BN in F-43m, Be on B's site next to a vacancy of N, charge 0, atom: B with 3 N at 1.53 Å, 1.6 Å from the defect
functional: r2SCAN
remark: the vacancy's electrons may be shared out unevenly
ground-state partial charge on boron from Bader analysis: 1.75 e
B Bader charge variation ΔQ with respect to the perfect lattice: -0.44 e

bare (111)-oriented platinum surface, B atom (in B2H3; bonded to 2 H and B, and to 2 Pt of the surface; one of 2 alike) of reacted B2H6 (split into B2H3 (on Pt) and 3 × H (on Pt)), at a coverage of 0.94/nm²
functional: r²SCAN on r²SCAN+rVV10 geometries
remark: other products may be lower
initial-state Bader charge of B (no core hole): 1.32 e
Bader atomic charge q(B) in the core-hole final state, hole charge counted: -0.27 e
number of electrons gained by the adsorbate on core-hole formation from Bader analysis, which overestimates the charge transfer: 1.43

MgO in Fm-3m, Al on Mg's site next to B on Mg's site, charge +2, atom: B with 3 O at 1.41 Å and 3 Mg at 2.44 to 2.45 Å, part of the defect
functional: r2SCAN
ground-state partial charge on boron from Bader analysis: 2.34 e

fully NH-covered TiN(111), with NH on the N sites that continue the bulk lattice, B atom (bonded to 3 F, and to N of the surface) of intact adsorbed BF3, at a coverage of 1.08/nm²
functional: r²SCAN on r²SCAN+rVV10 geometries
remark: an idealized termination
initial-state Bader charge of B (no core hole): 2.42 e
Bader atomic charge q(B) in the core-hole final state, hole charge counted: 2.02 e
number of electrons gained by the adsorbate on core-hole formation from Bader analysis, which overestimates the charge transfer: 0.78

one additional B atom incorporated in an amorphous Ti$_{60}$Ni$_{40}$ matrix, in one cell, at the highest saddle of the easiest endless path, with nearby atoms Ni 1.88, Ni 1.93, Ti 2.17, Ti 2.23, Ti 2.25, Ti 2.41 Å away
functional: r2SCAN
remark: a learned potential made the glass
atoms-in-molecules (AIM) net charge on the B atom: -1.07 e
approximate partial atomic volume of boron: 9.6 Å^3
change in the cell's magnetic moment on adding B: -0.70 μ_B
maximum atomic displacement in the host (occurring for Ni): 0.69 Å

additional boron atom in the amorphous TiB$_2$ matrix, initially placed in the largest voids and relaxed, averaged over sites
functional: r2SCAN
remark: a learned potential made the glass
net Bader charge on B at the saddle point of the lowest-barrier jump: -0.66 e
Bader volume of B at the saddle point of the lowest-barrier hop: 9.2 Å^3
atomic magnetic moment of B at the saddle of the minimum-barrier hop: 0 μ_B
nearest-neighbour distance of B at the saddle point of the lowest-barrier hop: 1.70 Å

α-quartz SiO2(0001) with 9.7 geminal silanols per nm², B atom (bonded to 3 H, and to O of the surface) of intact adsorbed BH3, coverage 0.70 per nm²
functional: r²SCAN on r²SCAN+rVV10 geometries
initial-state Bader charge of B (no core hole): 1.88 e
Bader atomic charge q(B) in the core-hole final state, hole charge counted: 0.23 e
number of electrons gained by the adsorbate on core-hole formation from Bader analysis, which overestimates the charge transfer: 0.35